Ge1 Hg1 V6 [Pm-3], neutral Ge-on-Hg antisite defect (Ge(Hg)), calculated in a cell of 32 atoms / vdW-DF2 / total spin magnetic moment of the cell 0.330 Bohr magnetons / max. atomic spin moment ms 0.017 Bohr magnetons
Ba5 O6 Sr1 [C2/m], Na substituting for Ba (Na(Ba)) (site 1 of 3), 1 of 10 replaced / GGA-PBE (remark: doubtful: the moment doesn't fit the electron count, so bands are partly filled on this k-mesh) / total spin magnetic moment of the cell 0.799 Bohr magnetons / max. atomic spin moment ms 0.132 Bohr magnetons
Ga4Al4P5As3 [Cm], Sn substituting for P (site 2 of 5), 1 in 10 / GGA-PBEsol (remark: doubtful: the moment doesn't fit the electron count, so bands are partly filled on this k-mesh) / total spin magnetic moment of the cell 0.555 Bohr magnetons / max. atomic spin moment ms 0.064 Bohr magnetons
β-TiCl3 [P63/mcm], neutral Ti vacancy (V(Ti)), calculated in a cell of 24 atoms / PBE+D3(BJ) / total spin magnetic moment of the cell 0.000 Bohr magnetons / max. atomic spin moment ms 0.000 Bohr magnetons
Hf1 O4 Si1 [Cmmm], neutral Si vacancy (V(Si)), calculated in a cell of 24 atoms / GGA-PBE / total spin magnetic moment of the cell 3.978 Bohr magnetons / max. atomic spin moment ms 0.337 Bohr magnetons
W3S5Te, neutral W vacancy (next to 6 S) in a sheet, 27-atom cell / GGA-PBE / total spin magnetic moment of the cell 0.000 Bohr magnetons / max. atomic spin moment ms 0.000 Bohr magnetons
Ba2RuNbO6 [P4/mmm], N substituting for O (next to 2 Nb), 16.7% N / r²SCAN (remark: doubtful) / total spin magnetic moment of the cell 0.099 Bohr magnetons / max. atomic spin moment ms 0.047 Bohr magnetons
I1 S1 Sb1 [Pnma], Cl substituting for S (Cl(S)), 1 of 8 replaced / PBE+D3(BJ) (remark: doubtful: the moment doesn't fit the electron count, so bands are partly filled on this k-mesh) / total spin magnetic moment of the cell 0.655 Bohr magnetons / max. atomic spin moment ms 0.162 Bohr magnetons
As1 Ga1 In1 P1 [P3m1], Pb substituting for In (Pb(In)), 1 of 9 replaced / PBEsol+D3(BJ) (remark: doubtful) / total spin magnetic moment of the cell 0.249 Bohr magnetons / max. atomic spin moment ms 0.045 Bohr magnetons
Br1 S1 Sb1 [Pnma], Te substituting for Br (Te(Br)), 1 of 8 replaced / PBE+D3(BJ) / total spin magnetic moment of the cell 0.928 Bohr magnetons / max. atomic spin moment ms 0.332 Bohr magnetons
Ag1 La1 O2 [P63/mmc], neutral Ag vacancy (V(Ag)), calculated in a cell of 32 atoms / r²SCAN+D4 (remark: doubtful: the moment doesn't fit the electron count, so bands are partly filled on this k-mesh) / total spin magnetic moment of the cell 0.849 Bohr magnetons / max. atomic spin moment ms 0.111 Bohr magnetons
GeSi2O6 [C2], Ag substituting for Si, 1 in 8 / GGA-PBE / total spin magnetic moment of the cell 1 Bohr magnetons / max. atomic spin moment ms 0.205 Bohr magnetons
ZrNBr [Pmmn], neutral Br vacancy, 24-atom cell / r²SCAN+D3(BJ) (remark: doubtful: the moment doesn't fit the electron count, so bands are partly filled on this k-mesh) / total spin magnetic moment of the cell 0.778 Bohr magnetons / max. atomic spin moment ms 0.112 Bohr magnetons
Y4InAlN6 [P3m1], C substituting for N (site 3 of 6), 16.7% C / LDA (remark: doubtful: the moment doesn't fit the electron count, so bands are partly filled on this k-mesh) / total spin magnetic moment of the cell 0.668 Bohr magnetons / max. atomic spin moment ms 0.170 Bohr magnetons
Cl1 I1 Li2 [R-3m], neutral I vacancy (V(I)), calculated in a cell of 28 atoms / RPBE / total spin magnetic moment of the cell 1 Bohr magnetons / max. atomic spin moment ms 0.014 Bohr magnetons
CaH2O2 [P-3m1], N substituting for O, 1 in 12 / revPBE+D3(BJ) / total spin magnetic moment of the cell 1 Bohr magnetons / max. atomic spin moment ms 0.763 Bohr magnetons
Br2 Cl3 Li5 [R-3m], S substituting for Br (S(Br)), 1 of 8 replaced / r²SCAN+rVV10 (remark: doubtful: the moment doesn't fit the electron count, so bands are partly filled on this k-mesh) / total spin magnetic moment of the cell 0.778 Bohr magnetons / max. atomic spin moment ms 0.364 Bohr magnetons
InGa3Se3S [P3m1], As substituting for Se (site 1 of 3), 1 in 12 / HSE (remark: doubtful) / total spin magnetic moment of the cell 0.500 Bohr magnetons / max. atomic spin moment ms 0.121 Bohr magnetons
Hf2 S5 Se1 Zr1 [P3m1], I substituting for Se (I(Se)), 1 of 4 replaced / PBE+D3(BJ) (remark: doubtful) / total spin magnetic moment of the cell 0.249 Bohr magnetons / max. atomic spin moment ms 0.031 Bohr magnetons
wurtzite MgSe [P63mc], neutral Cu interstitial defect (Cu(i)), calculated in a cell of 36 atoms / RPBE (remark: doubtful: the moment doesn't fit the electron count, so bands are partly filled on this k-mesh) / total spin magnetic moment of the cell 0.751 Bohr magnetons / max. atomic spin moment ms 0.095 Bohr magnetons
Si7 Sn1 [I-42m], Co substituting for Si (Co(Si)) (site 1 of 3), 1 of 28 replaced / GGA-PBEsol (remark: doubtful: the moment doesn't fit the electron count, so bands are partly filled on this k-mesh) / total spin magnetic moment of the cell 0.776 Bohr magnetons / max. atomic spin moment ms 0.415 Bohr magnetons
Al1 N5 Sc3 Y1 [Cm], Mn substituting for Sc (Mn(Sc)) (site 3 of 3), 1 of 9 replaced / GGA-PBEsol (remark: doubtful: the moment doesn't fit the electron count, so bands are partly filled on this k-mesh) / total spin magnetic moment of the cell 2.298 Bohr magnetons / max. atomic spin moment ms 2.196 Bohr magnetons
pyrochlore La2Ti2O7, Sb substituting for Ti (Sb(Ti)), 1 of 8 replaced / GGA-PBEsol (remark: doubtful: the moment doesn't fit the electron count, so bands are partly filled on this k-mesh) / total spin magnetic moment of the cell 0.542 Bohr magnetons / max. atomic spin moment ms 0.056 Bohr magnetons
Ge5 Si6 Sn1 [P3m1], neutral Ge vacancy (V(Ge)) (site 1 of 5), calculated in a cell of 36 atoms / LDA (remark: doubtful: the moment doesn't fit the electron count, so bands are partly filled on this k-mesh) / total spin magnetic moment of the cell 0.665 Bohr magnetons / max. atomic spin moment ms 0.047 Bohr magnetons
Na2LiGaAs2 [Cmce], Sn substituting for As (site 1 of 2), 1 in 8 / BLYP+D3 (remark: doubtful: the moment doesn't fit the electron count, so bands are partly filled on this k-mesh) / total spin magnetic moment of the cell 0.753 Bohr magnetons / max. atomic spin moment ms 0.250 Bohr magnetons
O10 Ta3 V1 [Pm], N substituting for O (N(O)) (site 2 of 10), dopant: N, 10% / GGA-PBEsol / total spin magnetic moment of the cell 0.905 Bohr magnetons / max. atomic spin moment ms 0.285 Bohr magnetons
Ge3 Si5 Sn4 [Cm], neutral Si vacancy (V(Si)) (site 1 of 5), calculated in a cell of 36 atoms / GGA-PBEsol (remark: doubtful) / total spin magnetic moment of the cell 0.147 Bohr magnetons / max. atomic spin moment ms 0.013 Bohr magnetons
calcite-type InBO3, N substituting for O (N(O)), 1 of 24 replaced / LDA / total spin magnetic moment of the cell 1 Bohr magnetons / max. atomic spin moment ms 0.877 Bohr magnetons
Mg1 S3 Zn2 [P3m1], neutral Zn vacancy (V(Zn)) (site 2 of 2), calculated in a cell of 24 atoms / LDA (remark: doubtful) / total spin magnetic moment of the cell 0.000 Bohr magnetons
C2 Si1 Ti1 [P3m1], In substituting for Ti (In(Ti)) (site 3 of 3), 1 of 9 replaced / LDA (remark: doubtful) / total spin magnetic moment of the cell 0.307 Bohr magnetons / max. atomic spin moment ms 0.013 Bohr magnetons
Na3Cl2I [P-3m1], neutral Na vacancy (next to 6 Cl), 24-atom cell / GGA-PBE (remark: doubtful: the moment doesn't fit the electron count, so bands are partly filled on this k-mesh) / total spin magnetic moment of the cell 0.554 Bohr magnetons / max. atomic spin moment ms 0.097 Bohr magnetons
C2 Hf1 Si1 [P3m1], Al substituting for Si (Al(Si)) (site 2 of 2), 1 of 8 replaced / revPBE (remark: doubtful) / total spin magnetic moment of the cell 0.436 Bohr magnetons / max. atomic spin moment ms 0.052 Bohr magnetons